Computed values

| formula | space group | case | theory | remark | result |
|---|---|---|---|---|---|
| m-HfO₂ | - | N on the O site adjacent to a Li interstitial, charge +1, spin 1/2, on the O site with 3 Hf at a mean 2.08 Å, about C1 symmetry, nucleus: N with 1 Li at 2.11 Å and 3 Hf at 2.14 to 2.22 Å, part of the defect and with the most spin | r2SCAN on HSE06 geometries | this charge is never the stable one; in a test radical the isotropic part was over 25% off the all-electron value | isotropic part of the nitrogen-14 hyperfine tensor 43.5 MHz; axial part b of the ¹⁴N hyperfine interaction (A∥ = a_iso + 2b) 36.7 MHz |
| Ca/Ta co-substituted Pca2₁ Hf₀.₅Zr₀.₅O₂ (Ca on 6.25% of cation sites, Ta on 12.5% of cation sites) | - | zero stress, one Hf₁₃Zr₁₃Ta₄Ca₂O₆₄ SQS supercell, coherent switching, oxygen moving across the cation planes, Pbcm pathway | DFT (PBEsol) | the same calculation in r2SCAN+rVV10 missed its lab check; real films switch at far lower fields | intrinsic coercive field from max. dE/dP along the path, forward switching 17.8 MV/cm; intrinsic E_c from the steepest slope of the path (backward) 21.2 MV/cm |
| Ge | Fd3̄m | ordered Si-for-Ge substitution (1 per 16 Ge sites), R3m Ge₁₅Si cell, zero net charge, [111] tensile loading, transverse and shear stresses relaxed | RPBE | - | true tensile stress at 1% strain 1.20 GPa; true tensile stress at 2.5% strain 2.91 GPa; true tensile stress at 5% strain 5.36 GPa; true tensile stress at 7.5% strain 7.46 GPa; true tensile stress at 10% strain 9.28 GPa; true tensile stress at 12.5% strain 10.5 GPa |
| alpha-Al₂O₃ | - | C on the O site adjacent to Y on the Al site, charge -1, spin 1/2, about C1 symmetry, nucleus: Al with 5 O at 1.88 to 2.07 Å and 1 C at 1.89 Å, 1.89 Å from the atom with the most spin | HSE06 hybrid DFT | the isotropic part lacks core polarization | principal ²⁷Al hyperfine coupling of smallest magnitude -41.8 MHz; aluminum-27 A-tensor principal value ranked second by magnitude -44.7 MHz; aluminum-27 A-tensor principal value with the largest magnitude -45.7 MHz |
| MoO₂F₂* → MoOF₂* + O* on Mo(110) precovered with 14.3 Al/nm² | - | 1.12 nm² surface supercell | harmonic transition-state theory on RPBE//rev-vdW-DF2 | an adsorbed state may be short-lived; it may split as it lands; may be too fast, as any rise to the separated fragments isn't counted | log10 of the forward rate coefficient in s⁻¹ at 200 °C 9.0; log10 of the forward rate coefficient in s⁻¹ at 300 °C 9.6; log10 of the forward rate coefficient in s⁻¹ at 400 °C 10.1 |
| (110) face of silicon with one hydrogen atom bonded to each outermost atom | - | recoil ejection of H from the surface, θ = 50° from the outward normal, φ random over open azimuths, highest atom H bound to the surface by 1 H-Si bond, E_R = 4.133 eV, 1.25 nm² cell, T = 0 K, one trajectory | r2SCAN molecular dynamics | - | ΔPE at 3.42 fs 1.41 eV; ΔPE at 10.81 fs 3.19 eV; ΔPE at 30.18 fs 3.49 eV; ΔPE at 50.49 fs 3.50 eV; ΔPE at 79.04 fs 3.50 eV |
| substitutional nitrogen (N_O) near the interface in an amorphous HfO₂-on-In₃GaZn₂O₈ stack, both layers amorphous | - | interface 1, depth 2.6 Å into a-In₃GaZn₂O₈, CN(In) = 3, CN(Zn) = 1 | r2SCAN meta-GGA | one site in one model; a metastable level in HSE06; the glass itself may hold the carrier; the same calculation in HSE06 missed its lab check | E(0/-1) − E_V, with E_V of amorphous In₃GaZn₂O₈ 0.55 eV |
| the reaction 12 Al(CH3)2Cl(g) + ScBr3(g) → Al3Sc(s) + 6 Al(CH3)Cl2(g) + 3 AlBr(g) + 18 CH3(g) | - | - | CCSD(T) with measured sublimation enthalpies and rev-vdW-DF2's formation energy of the solid | - | reaction enthalpy at 298 K 35.20 eV |